First-principles data

C40 niobium disilicide, U as a dilute alloying solute; r2SCAN; enthalpy of solution of U substituting for Nb 1.45 eV; heat of solution of uranium on the niobium sublattice at the solubility limit 2.73 eV; volume change per U atom substituting for Nb 14.3 Å³; binding energy E_bind of the U–vacancy pair (U on the Nb sublattice) 0.92 eV